Relaxed structures from a DFT study of Al substituting for Ni at the coincidence interface of Pnma NiSi(010) with two sheets of graphene

They can include metastable forms and reference structures, such as a clean host or a free molecule. Learned potentials proposed many of the starting structures, and made any amorphous part.

A slab (AlC84Ni64Si65), relaxed in r2SCAN+rVV10 with the first 58 atoms held:
214
Lattice="5.0979 5.5565 0 -10.1958 11.1131 0 0 0 31.92" pbc="T T F"
C -0.594 2.065 9.863
C 0.781 2.507 9.867
C -1.647 3.036 9.866
C 1.106 3.917 9.866
C -1.322 4.446 9.875
C 2.48 4.359 9.868
C 0.053 4.889 9.871
C -3.749 4.976 9.891
C -2.375 5.417 9.891
C 2.805 5.77 9.868
C -4.802 5.947 9.9
C 4.179 6.213 9.862
C 0.378 6.3 9.873
C 1.752 6.742 9.866
C -2.049 6.828 9.9
C -0.675 7.27 9.892
C -4.477 7.357 9.908
C -3.103 7.799 9.903
C -6.905 7.886 9.902
C 2.077 8.152 9.867
C -5.531 8.328 9.909
C -0.35 8.68 9.893
C -7.959 8.858 9.888
C 1.024 9.122 9.882
C -2.778 9.209 9.908
C -5.206 9.739 9.904
C -1.403 9.651 9.904
C -3.831 10.181 9.909
C -7.634 10.268 9.876
C -6.26 10.71 9.884
C -1.078 11.061 9.904
C -8.687 11.239 9.863
C -3.506 11.59 9.909
C -2.132 12.033 9.91
C -5.935 12.12 9.878
C -8.362 12.648 9.864
C -4.56 12.562 9.895
C -6.988 13.09 9.866
C -4.235 13.972 9.882
C -6.663 14.5 9.867
C -5.289 14.943 9.87
C -4.963 16.354 9.863
Si -2.741 3.088 13.341
Si 2.358 3.109 13.333
Si -0.199 5.089 13.341
Si -2.754 8.647 13.346
Si -7.851 8.66 13.332
Si -5.306 10.656 13.338
Si -0.206 10.655 13.345
Si -5.287 16.213 13.329
Ni 0.627 1.664 13.402
Ni -1.927 6.532 13.411
Ni 3.173 6.527 13.409
Ni -4.482 7.213 13.417
Ni 0.625 7.204 13.419
Ni -7.029 12.102 13.413
Ni -1.935 12.096 13.412
Ni -4.481 12.772 13.406
C 0.485 1.074 6.506
C -0.569 2.047 6.506
C 2.184 2.926 6.506
C -0.244 3.455 6.506
C 1.13 3.899 6.506
C -2.671 3.984 6.513
C -1.297 4.428 6.511
C 3.883 4.778 6.506
C -3.725 4.957 6.518
C 1.456 5.307 6.506
C -0.972 5.837 6.513
C 2.83 5.751 6.506
C 0.402 6.28 6.51
C -3.399 6.366 6.521
C -2.025 6.809 6.519
C -5.827 6.895 6.524
C 3.155 7.159 6.506
C -4.453 7.339 6.524
C 0.728 7.689 6.513
C -6.88 7.868 6.522
C 2.102 8.133 6.51
C -1.7 8.218 6.521
C -4.128 8.747 6.524
C -0.326 8.662 6.518
C -2.754 9.191 6.524
C -6.555 9.276 6.52
C -5.181 9.72 6.522
C -8.983 9.805 6.512
C -0.001 10.07 6.52
C -7.609 10.249 6.515
C -2.428 10.599 6.524
C -1.054 11.043 6.524
C -4.856 11.128 6.52
C -3.482 11.572 6.523
C -7.284 11.658 6.512
C -5.91 12.101 6.515
C -8.337 12.631 6.507
C -3.157 12.981 6.52
C -5.584 13.51 6.512
C -4.21 13.954 6.515
C -6.638 14.483 6.508
C -4.939 16.335 6.508
Si -0.93 2.233 14.946
Si -3.485 5.945 14.945
Si -6.042 7.804 14.945
Si -0.934 7.796 14.946
Si -3.49 11.513 14.947
Si -6.035 13.361 14.947
Ni 0.73 3.764 14.955
Ni -1.822 4.419 14.961
Ni 3.281 4.428 14.963
Si 1.617 5.946 14.953
Ni -4.378 9.328 14.956
Ni 0.728 9.319 14.953
Ni -6.927 9.988 14.953
Ni -1.828 9.982 14.953
Si -8.587 11.519 14.95
Ni -4.373 14.888 14.955
Ni 0.644 1.663 16.646
Si -2.77 3.16 16.612
Si 2.325 3.172 16.617
Si -0.219 5.014 16.616
Ni -1.9 6.527 16.633
Ni 3.199 6.531 16.647
Ni -4.456 7.213 16.636
Ni 0.647 7.208 16.644
Si -7.876 8.731 16.608
Si -2.774 8.717 16.601
Si -5.329 10.591 16.605
Si -0.226 10.577 16.605
Ni -7.004 12.097 16.64
Ni -1.904 12.093 16.636
Ni -4.458 12.78 16.64
Si -5.318 16.139 16.619
Si -0.949 2.25 18.3
Ni 0.734 3.755 18.305
Ni -1.816 4.428 18.285
Ni 3.283 4.434 18.3
Si -3.504 5.928 18.275
Si 1.599 5.935 18.297
Si -6.06 7.822 18.277
Si -0.955 7.803 18.281
Ni -4.369 9.32 18.275
Ni 0.734 9.309 18.287
Ni -6.918 10.004 18.281
Ni -1.82 9.989 18.272
Si -8.6 11.51 18.301
Si -3.505 11.499 18.279
Si -6.056 13.366 18.301
Ni -4.365 14.878 18.294
Ni -1.918 6.523 19.934
Ni -4.46 7.213 19.921
Ni 0.645 7.214 19.941
Si -2.778 8.707 19.921
Si -5.322 10.593 19.948
Si -0.227 10.587 19.936
Ni -1.912 12.1 19.921
Ni -4.446 12.779 19.936
Ni 0.64 1.655 19.974
Si -2.765 3.168 19.963
Si 2.325 3.162 19.97
Si -0.234 5.022 19.962
Ni 3.197 6.537 19.959
Si -7.856 8.746 19.96
Ni -7.006 12.096 19.971
Si -5.316 16.141 19.964
Ni 0.723 3.757 21.611
Ni -1.843 4.429 21.64
Ni 3.256 4.429 21.636
Si -3.533 5.957 21.631
Si 1.624 5.986 21.638
Si -6.032 7.831 21.575
Si -0.966 7.791 21.596
Ni -4.355 9.324 21.595
Ni 0.72 9.313 21.596
Ni -1.852 9.993 21.553
Si -5.992 13.336 21.641
Ni -4.35 14.868 21.597
Si -0.97 2.242 21.674
Ni -6.904 10.009 21.654
Si -8.585 11.532 21.691
Si -3.503 11.556 21.652
Si -0.207 5.093 23.211
Ni 0.616 7.267 23.239
Si -2.718 8.679 23.227
Si -0.381 10.562 23.188
Ni -1.924 12.216 23.204
Si -5.359 16.174 23.168
Ni 0.579 1.625 23.347
Si 2.332 3.06 23.268
Ni -1.95 6.53 23.261
Si -5.272 10.529 23.295
Ni -6.926 12.073 23.263
Si -2.823 3.263 23.41
Ni 3.152 6.625 23.402
Ni -4.468 7.2 23.35
Si -7.873 8.809 23.389
Ni -4.406 12.808 23.356
Ni 0.818 3.803 24.696
Ni 3.256 4.496 24.817
Ni 0.44 9.275 24.798
Ni -1.685 4.647 24.898
Si -3.597 5.754 24.928
Si -6.023 8.122 24.936
Ni -4.081 9.341 24.861
Ni -4.465 15.012 24.862
Si -0.933 2.496 25.002
Si 1.461 5.915 25.013
Si -6.161 13.492 24.958
Si -3.109 11.473 25.115
Si -0.689 7.047 25.224
Al -7.407 10.438 25.34
Ni -0.779 11.432 25.271
Ni -5.331 11.521 25.3
Si -1.776 9.324 25.447
Si -0.11 0.374 25.482

A slab (C84Ni65Si65), relaxed in r2SCAN+rVV10 with the first 58 atoms held:
214
Lattice="5.0979 5.5565 0 -10.1958 11.1131 0 0 0 31.92" pbc="T T F"
C -0.594 2.065 9.863
C 0.781 2.507 9.867
C -1.647 3.036 9.866
C 1.106 3.917 9.866
C -1.322 4.446 9.875
C 2.48 4.359 9.868
C 0.053 4.889 9.871
C -3.749 4.976 9.891
C -2.375 5.417 9.891
C 2.805 5.77 9.868
C -4.802 5.947 9.9
C 4.179 6.213 9.862
C 0.378 6.3 9.873
C 1.752 6.742 9.866
C -2.049 6.828 9.9
C -0.675 7.27 9.892
C -4.477 7.357 9.908
C -3.103 7.799 9.903
C -6.905 7.886 9.902
C 2.077 8.152 9.867
C -5.531 8.328 9.909
C -0.35 8.68 9.893
C -7.959 8.858 9.888
C 1.024 9.122 9.882
C -2.778 9.209 9.908
C -5.206 9.739 9.904
C -1.403 9.651 9.904
C -3.831 10.181 9.909
C -7.634 10.268 9.876
C -6.26 10.71 9.884
C -1.078 11.061 9.904
C -8.687 11.239 9.863
C -3.506 11.59 9.909
C -2.132 12.033 9.91
C -5.935 12.12 9.878
C -8.362 12.648 9.864
C -4.56 12.562 9.895
C -6.988 13.09 9.866
C -4.235 13.972 9.882
C -6.663 14.5 9.867
C -5.289 14.943 9.87
C -4.963 16.354 9.863
Si -2.741 3.088 13.341
Si 2.358 3.109 13.333
Si -0.199 5.089 13.341
Si -2.754 8.647 13.346
Si -7.851 8.66 13.332
Si -5.306 10.656 13.338
Si -0.206 10.655 13.345
Si -5.287 16.213 13.329
Ni 0.627 1.664 13.402
Ni -1.927 6.532 13.411
Ni 3.173 6.527 13.409
Ni -4.482 7.213 13.417
Ni 0.625 7.204 13.419
Ni -7.029 12.102 13.413
Ni -1.935 12.096 13.412
Ni -4.481 12.772 13.406
C 0.498 1.066 6.503
C -0.556 2.039 6.503
C 2.197 2.918 6.504
C -0.231 3.447 6.504
C 1.143 3.891 6.504
C -2.658 3.977 6.51
C -1.284 4.42 6.508
C 3.896 4.77 6.504
C -3.712 4.95 6.516
C 1.469 5.3 6.504
C 2.843 5.743 6.503
C -0.959 5.829 6.511
C 0.415 6.273 6.508
C -3.386 6.358 6.519
C -2.012 6.802 6.516
C -5.814 6.887 6.522
C 3.168 7.152 6.504
C -4.44 7.331 6.522
C 0.74 7.681 6.51
C -6.868 7.86 6.52
C 2.114 8.125 6.508
C -1.687 8.21 6.519
C -4.115 8.739 6.522
C -0.313 8.654 6.516
C -2.741 9.183 6.522
C -6.542 9.269 6.518
C -5.168 9.712 6.52
C -8.97 9.798 6.509
C 0.012 10.062 6.518
C -7.596 10.242 6.513
C -2.415 10.592 6.522
C -1.041 11.035 6.522
C -4.843 11.121 6.518
C -7.271 11.65 6.509
C -3.469 11.565 6.521
C -5.897 12.094 6.513
C -8.324 12.623 6.505
C -3.144 12.973 6.518
C -5.571 13.502 6.51
C -4.197 13.946 6.513
C -6.625 14.475 6.505
C -4.926 16.327 6.505
Si -0.931 2.234 14.946
Si -3.486 5.946 14.946
Si -6.042 7.804 14.945
Si -0.936 7.796 14.946
Si -8.586 11.519 14.95
Si -3.491 11.514 14.949
Si -6.033 13.36 14.948
Ni 0.729 3.764 14.955
Ni -1.824 4.419 14.962
Ni 3.282 4.428 14.962
Si 1.617 5.947 14.954
Ni -4.378 9.328 14.953
Ni 0.727 9.319 14.951
Ni -6.927 9.987 14.953
Ni -1.829 9.982 14.957
Ni -4.372 14.888 14.956
Ni 0.645 1.664 16.643
Si -2.775 3.161 16.611
Si 2.326 3.172 16.615
Si -0.221 5.018 16.614
Ni -1.903 6.527 16.635
Ni 3.198 6.531 16.648
Ni -4.459 7.213 16.636
Ni 0.644 7.21 16.642
Si -7.874 8.732 16.611
Si -2.777 8.716 16.602
Si -5.327 10.588 16.606
Si -0.226 10.576 16.607
Ni -7.002 12.097 16.64
Ni -1.904 12.093 16.638
Ni -4.456 12.778 16.643
Si -5.318 16.141 16.617
Si -0.95 2.256 18.295
Ni 0.733 3.758 18.299
Ni -1.821 4.431 18.282
Ni 3.281 4.436 18.297
Si -3.51 5.93 18.28
Si 1.593 5.938 18.294
Si -6.057 7.819 18.283
Si -0.959 7.802 18.286
Ni -4.368 9.318 18.278
Ni 0.73 9.308 18.29
Ni -6.914 10.002 18.286
Ni -1.823 9.987 18.274
Si -8.596 11.51 18.297
Si -3.505 11.497 18.283
Si -6.055 13.369 18.296
Ni -4.364 14.879 18.291
Ni -1.922 6.522 19.936
Ni 3.193 6.54 19.946
Ni -4.465 7.209 19.934
Ni 0.64 7.212 19.947
Si -2.788 8.708 19.93
Si -0.233 10.581 19.942
Ni -1.911 12.101 19.929
Ni -4.45 12.775 19.936
Ni 0.64 1.659 19.963
Si -2.766 3.165 19.958
Si 2.33 3.16 19.961
Si -0.237 5.023 19.957
Si -7.857 8.739 19.954
Si -5.314 10.589 19.954
Ni -7 12.099 19.963
Si -5.316 16.152 19.95
Ni 0.727 3.754 21.597
Ni -1.844 4.425 21.633
Ni 3.262 4.438 21.615
Si -3.536 5.947 21.635
Si 1.63 5.98 21.633
Si -6.035 7.841 21.591
Si -0.977 7.785 21.606
Ni -4.363 9.332 21.63
Ni 0.72 9.299 21.596
Ni -6.904 10.02 21.624
Ni -1.858 9.983 21.562
Ni -4.36 14.868 21.571
Si -0.968 2.239 21.664
Si -8.582 11.534 21.677
Si -3.505 11.547 21.653
Si -6.01 13.334 21.651
Si -0.202 5.071 23.212
Ni 0.624 7.248 23.233
Si -2.744 8.667 23.243
Si -0.375 10.54 23.182
Ni -1.913 12.196 23.195
Si -5.335 16.151 23.169
Ni 0.587 1.627 23.329
Si 2.329 3.089 23.267
Ni -1.953 6.512 23.265
Si -7.891 8.79 23.329
Si -5.305 10.555 23.329
Ni -6.964 12.096 23.283
Ni -4.417 12.816 23.318
Si -2.811 3.249 23.401
Ni 3.173 6.62 23.393
Ni -4.478 7.177 23.36
Ni 0.823 3.797 24.721
Ni 3.277 4.516 24.816
Ni 0.441 9.236 24.784
Ni -4.425 14.968 24.831
Ni -1.672 4.626 24.898
Si -3.587 5.719 24.926
Ni -4.12 9.347 24.88
Ni -6.951 10.005 24.886
Si -0.932 2.473 25.011
Si 1.476 5.915 25.003
Si -6.038 8.023 24.991
Si -6.17 13.51 24.961
Si -3.049 11.477 25.14
Si -0.692 7.03 25.217
Ni -0.755 11.37 25.277
Ni -5.207 11.606 25.324
Si 0.006 0.377 25.432
Si -1.792 9.288 25.452

A slab (AlC84Ni64Si65), relaxed in r2SCAN+rVV10 with the first 58 atoms held:
214
Lattice="5.0979 5.5565 0 -10.1958 11.1131 0 0 0 31.92" pbc="T T F"
C -0.594 2.065 9.863
C 0.781 2.507 9.867
C -1.647 3.036 9.866
C 1.106 3.917 9.866
C -1.322 4.446 9.875
C 2.48 4.359 9.868
C 0.053 4.889 9.871
C -3.749 4.976 9.891
C -2.375 5.417 9.891
C 2.805 5.77 9.868
C -4.802 5.947 9.9
C 4.179 6.213 9.862
C 0.378 6.3 9.873
C 1.752 6.742 9.866
C -2.049 6.828 9.9
C -0.675 7.27 9.892
C -4.477 7.357 9.908
C -3.103 7.799 9.903
C -6.905 7.886 9.902
C 2.077 8.152 9.867
C -5.531 8.328 9.909
C -0.35 8.68 9.893
C -7.959 8.858 9.888
C 1.024 9.122 9.882
C -2.778 9.209 9.908
C -5.206 9.739 9.904
C -1.403 9.651 9.904
C -3.831 10.181 9.909
C -7.634 10.268 9.876
C -6.26 10.71 9.884
C -1.078 11.061 9.904
C -8.687 11.239 9.863
C -3.506 11.59 9.909
C -2.132 12.033 9.91
C -5.935 12.12 9.878
C -8.362 12.648 9.864
C -4.56 12.562 9.895
C -6.988 13.09 9.866
C -4.235 13.972 9.882
C -6.663 14.5 9.867
C -5.289 14.943 9.87
C -4.963 16.354 9.863
Si -2.741 3.088 13.341
Si 2.358 3.109 13.333
Si -0.199 5.089 13.341
Si -2.754 8.647 13.346
Si -7.851 8.66 13.332
Si -5.306 10.656 13.338
Si -0.206 10.655 13.345
Si -5.287 16.213 13.329
Ni 0.627 1.664 13.402
Ni -1.927 6.532 13.411
Ni 3.173 6.527 13.409
Ni -4.482 7.213 13.417
Ni 0.625 7.204 13.419
Ni -7.029 12.102 13.413
Ni -1.935 12.096 13.412
Ni -4.481 12.772 13.406
C 0.398 1.064 6.504
C -0.656 2.037 6.504
C 2.097 2.916 6.504
C -0.331 3.445 6.505
C 1.043 3.889 6.505
C -2.758 3.975 6.512
C -1.384 4.418 6.51
C 3.796 4.768 6.505
C -3.812 4.948 6.517
C 1.369 5.298 6.505
C 2.742 5.742 6.505
C -1.059 5.827 6.512
C 0.315 6.271 6.51
C -3.487 6.356 6.52
C -2.113 6.8 6.518
C -5.914 6.885 6.522
C 3.068 7.15 6.505
C -4.54 7.329 6.522
C 0.64 7.679 6.512
C -6.968 7.858 6.521
C 2.014 8.123 6.509
C -1.787 8.208 6.52
C -4.215 8.737 6.523
C -0.413 8.652 6.518
C -2.841 9.181 6.523
C -6.642 9.267 6.518
C -5.268 9.71 6.521
C -0.088 10.06 6.519
C -7.696 10.24 6.513
C -2.516 10.59 6.523
C -1.142 11.033 6.523
C -4.943 11.119 6.518
C -7.371 11.648 6.51
C -3.569 11.563 6.521
C -5.997 12.092 6.513
C -8.424 12.621 6.506
C -3.244 12.971 6.518
C -5.671 13.5 6.51
C -4.298 13.944 6.513
C -6.725 14.473 6.506
C -3.972 15.352 6.51
C -5.026 16.325 6.506
Si -0.93 2.234 14.946
Si -3.485 5.945 14.945
Si -6.042 7.805 14.945
Si -0.934 7.796 14.946
Si -3.49 11.514 14.947
Si -6.035 13.361 14.947
Ni 0.73 3.764 14.955
Ni -1.822 4.419 14.961
Ni 3.281 4.428 14.963
Si 1.617 5.946 14.953
Ni -4.378 9.328 14.956
Ni 0.728 9.319 14.953
Ni -6.928 9.988 14.953
Ni -1.828 9.982 14.953
Si -8.588 11.519 14.95
Ni -4.373 14.888 14.955
Ni 0.644 1.664 16.646
Si -2.771 3.16 16.612
Si 2.325 3.173 16.617
Si -0.219 5.015 16.616
Ni -1.9 6.527 16.633
Ni 3.199 6.532 16.647
Ni -4.456 7.214 16.636
Ni 0.647 7.209 16.644
Si -7.876 8.731 16.608
Si -2.774 8.717 16.601
Si -5.329 10.591 16.605
Si -0.226 10.578 16.605
Ni -7.004 12.098 16.64
Ni -1.904 12.093 16.636
Ni -4.458 12.78 16.64
Si -5.318 16.14 16.619
Si -0.95 2.251 18.3
Ni 0.734 3.756 18.305
Ni -1.816 4.429 18.285
Ni 3.283 4.434 18.3
Si -3.505 5.929 18.276
Si 1.598 5.936 18.297
Si -6.061 7.823 18.277
Si -0.956 7.804 18.281
Ni -4.369 9.321 18.275
Ni 0.734 9.309 18.287
Ni -6.919 10.005 18.281
Ni -1.821 9.989 18.272
Si -8.6 11.511 18.301
Si -3.506 11.5 18.279
Si -6.056 13.367 18.301
Ni -4.366 14.879 18.294
Ni -1.918 6.524 19.934
Ni -4.46 7.213 19.922
Ni 0.644 7.215 19.941
Si -2.778 8.708 19.921
Si -5.323 10.594 19.948
Si -0.227 10.587 19.936
Ni -1.912 12.101 19.921
Ni -4.446 12.78 19.936
Ni 0.64 1.656 19.973
Si -2.765 3.169 19.963
Si 2.325 3.164 19.97
Si -0.234 5.023 19.962
Ni 3.197 6.538 19.959
Si -7.856 8.747 19.96
Ni -7.007 12.097 19.972
Si -5.316 16.142 19.964
Ni 0.723 3.758 21.611
Ni -1.844 4.43 21.64
Ni 3.255 4.431 21.636
Si -3.533 5.958 21.632
Si 1.623 5.987 21.638
Si -6.032 7.832 21.575
Si -0.967 7.792 21.596
Ni -4.355 9.325 21.595
Ni 0.719 9.315 21.597
Ni -1.852 9.994 21.552
Si -5.992 13.338 21.64
Ni -4.35 14.869 21.597
Si -0.97 2.243 21.674
Ni -6.904 10.01 21.654
Si -8.585 11.533 21.691
Si -3.503 11.557 21.651
Si -0.208 5.093 23.212
Ni 0.615 7.268 23.239
Si -2.719 8.681 23.226
Si -0.381 10.562 23.188
Ni -1.925 12.216 23.204
Si -5.359 16.175 23.168
Ni 0.579 1.626 23.348
Si 2.332 3.062 23.269
Ni -1.95 6.531 23.263
Ni -4.469 7.202 23.35
Si -5.271 10.531 23.295
Ni -6.926 12.074 23.262
Si -2.823 3.263 23.409
Ni 3.152 6.626 23.401
Si -7.873 8.81 23.39
Ni -4.407 12.809 23.356
Ni 0.817 3.804 24.696
Ni 3.256 4.497 24.818
Ni 0.443 9.278 24.799
Ni -1.688 4.645 24.897
Si -3.596 5.758 24.93
Si -6.024 8.126 24.936
Ni -4.081 9.342 24.862
Ni -4.466 15.011 24.861
Si -0.934 2.495 25.002
Si 1.46 5.916 25.013
Si -6.162 13.493 24.959
Si -3.109 11.474 25.117
Si -0.688 7.05 25.226
Al -7.412 10.448 25.334
Ni -0.778 11.436 25.271
Ni -5.33 11.522 25.301
Si -1.774 9.326 25.445
Si -0.108 0.374 25.483

A slab (C84Ni65Si65), relaxed in r2SCAN+rVV10 with the first 58 atoms held:
214
Lattice="5.0979 5.5565 0 -10.1958 11.1131 0 0 0 31.92" pbc="T T F"
C -0.594 2.065 9.863
C 0.781 2.507 9.867
C -1.647 3.036 9.866
C 1.106 3.917 9.866
C -1.322 4.446 9.875
C 2.48 4.359 9.868
C 0.053 4.889 9.871
C -3.749 4.976 9.891
C -2.375 5.417 9.891
C 2.805 5.77 9.868
C -4.802 5.947 9.9
C 4.179 6.213 9.862
C 0.378 6.3 9.873
C 1.752 6.742 9.866
C -2.049 6.828 9.9
C -0.675 7.27 9.892
C -4.477 7.357 9.908
C -3.103 7.799 9.903
C -6.905 7.886 9.902
C 2.077 8.152 9.867
C -5.531 8.328 9.909
C -0.35 8.68 9.893
C -7.959 8.858 9.888
C 1.024 9.122 9.882
C -2.778 9.209 9.908
C -5.206 9.739 9.904
C -1.403 9.651 9.904
C -3.831 10.181 9.909
C -7.634 10.268 9.876
C -6.26 10.71 9.884
C -1.078 11.061 9.904
C -8.687 11.239 9.863
C -3.506 11.59 9.909
C -2.132 12.033 9.91
C -5.935 12.12 9.878
C -8.362 12.648 9.864
C -4.56 12.562 9.895
C -6.988 13.09 9.866
C -4.235 13.972 9.882
C -6.663 14.5 9.867
C -5.289 14.943 9.87
C -4.963 16.354 9.863
Si -2.741 3.088 13.341
Si 2.358 3.109 13.333
Si -0.199 5.089 13.341
Si -2.754 8.647 13.346
Si -7.851 8.66 13.332
Si -5.306 10.656 13.338
Si -0.206 10.655 13.345
Si -5.287 16.213 13.329
Ni 0.627 1.664 13.402
Ni -1.927 6.532 13.411
Ni 3.173 6.527 13.409
Ni -4.482 7.213 13.417
Ni 0.625 7.204 13.419
Ni -7.029 12.102 13.413
Ni -1.935 12.096 13.412
Ni -4.481 12.772 13.406
C 0.426 1.161 6.502
C -0.627 2.134 6.503
C 2.126 3.013 6.503
C -0.302 3.542 6.504
C 1.072 3.986 6.503
C -2.73 4.071 6.51
C -1.356 4.515 6.508
C 3.825 4.865 6.503
C -3.783 5.044 6.516
C 1.397 5.394 6.504
C 2.771 5.838 6.503
C -1.03 5.923 6.511
C 0.344 6.367 6.508
C -3.458 6.453 6.518
C -2.084 6.896 6.516
C -5.885 6.982 6.521
C 3.097 7.246 6.503
C -4.511 7.426 6.521
C 0.669 7.776 6.51
C -6.939 7.955 6.518
C 2.043 8.219 6.508
C -1.759 8.305 6.518
C -0.385 8.749 6.516
C -4.186 8.834 6.521
C -2.812 9.278 6.521
C -6.614 9.363 6.516
C -5.24 9.807 6.519
C -9.041 9.892 6.508
C -0.059 10.157 6.518
C -7.667 10.336 6.511
C -2.487 10.686 6.521
C -1.113 11.13 6.521
C -4.914 11.215 6.516
C -7.342 11.745 6.508
C -3.541 11.659 6.519
C -5.968 12.188 6.511
C -8.396 12.718 6.504
C -3.215 13.068 6.516
C -5.643 13.597 6.508
C -4.269 14.041 6.511
C -6.696 14.57 6.504
C -4.997 16.422 6.504
Si -0.931 2.234 14.946
Si -3.486 5.946 14.946
Si -6.043 7.804 14.945
Si -0.936 7.796 14.946
Si -8.586 11.519 14.95
Si -3.491 11.514 14.949
Si -6.033 13.36 14.948
Ni 0.729 3.764 14.955
Ni -1.824 4.42 14.962
Ni 3.281 4.428 14.962
Si 1.617 5.947 14.954
Ni -4.378 9.328 14.953
Ni 0.727 9.319 14.951
Ni -6.927 9.988 14.953
Ni -1.829 9.982 14.956
Ni -4.372 14.888 14.956
Ni 0.645 1.665 16.643
Si -2.775 3.161 16.611
Si 2.326 3.173 16.615
Si -0.221 5.018 16.613
Ni -1.903 6.528 16.635
Ni 3.198 6.532 16.648
Ni -4.459 7.213 16.636
Ni 0.644 7.211 16.642
Si -7.874 8.732 16.611
Si -2.777 8.716 16.602
Si -5.327 10.589 16.606
Si -0.226 10.576 16.607
Ni -7.002 12.097 16.64
Ni -1.904 12.093 16.638
Ni -4.456 12.778 16.644
Si -5.318 16.141 16.617
Si -0.951 2.256 18.295
Ni 0.733 3.759 18.299
Ni -1.821 4.432 18.282
Ni 3.281 4.437 18.297
Si -3.51 5.931 18.28
Si 1.592 5.939 18.294
Si -6.057 7.82 18.283
Si -0.959 7.803 18.286
Ni -4.368 9.319 18.278
Ni 0.729 9.309 18.29
Ni -6.915 10.003 18.286
Ni -1.823 9.987 18.274
Si -8.596 11.511 18.297
Si -3.505 11.498 18.283
Si -6.055 13.37 18.296
Ni -4.364 14.879 18.291
Ni -1.923 6.523 19.936
Ni 3.193 6.54 19.946
Ni -4.465 7.21 19.934
Ni 0.64 7.213 19.947
Si -2.789 8.708 19.93
Si -0.234 10.582 19.942
Ni -1.912 12.101 19.929
Ni -4.45 12.776 19.936
Ni 0.64 1.66 19.963
Si -2.767 3.166 19.958
Si 2.329 3.16 19.961
Si -0.237 5.024 19.957
Si -7.857 8.739 19.954
Si -5.314 10.59 19.954
Ni -7 12.099 19.963
Si -5.316 16.153 19.95
Ni 0.726 3.755 21.597
Ni -1.844 4.425 21.633
Ni 3.262 4.439 21.615
Si -3.536 5.948 21.635
Si 1.629 5.981 21.633
Si -6.036 7.842 21.591
Si -0.978 7.785 21.606
Ni -4.363 9.333 21.63
Ni 0.719 9.299 21.596
Ni -6.905 10.021 21.624
Ni -1.858 9.984 21.562
Ni -4.36 14.869 21.571
Si -0.969 2.24 21.664
Si -8.582 11.535 21.677
Si -3.506 11.548 21.653
Si -6.011 13.334 21.651
Si -0.202 5.072 23.212
Ni 0.624 7.249 23.232
Si -2.745 8.667 23.243
Si -0.376 10.541 23.182
Ni -1.913 12.196 23.195
Si -5.336 16.152 23.169
Ni 0.587 1.628 23.329
Si 2.328 3.09 23.267
Ni -1.954 6.513 23.265
Si -7.891 8.79 23.329
Si -5.306 10.556 23.329
Ni -6.964 12.097 23.283
Ni -4.418 12.817 23.318
Si -2.812 3.25 23.401
Ni 3.173 6.62 23.393
Ni -4.478 7.178 23.36
Ni 0.822 3.798 24.722
Ni 3.277 4.518 24.817
Ni 0.441 9.237 24.784
Ni -4.425 14.968 24.831
Ni -1.673 4.625 24.898
Si -3.587 5.721 24.926
Ni -4.121 9.348 24.88
Ni -6.95 10.006 24.886
Si -0.933 2.473 25.011
Si 1.476 5.915 25.002
Si -6.038 8.024 24.991
Si -6.171 13.511 24.961
Si -3.049 11.479 25.14
Si -0.692 7.032 25.217
Ni -0.755 11.371 25.277
Ni -5.208 11.607 25.324
Si 0.01 0.378 25.431
Si -1.792 9.289 25.451
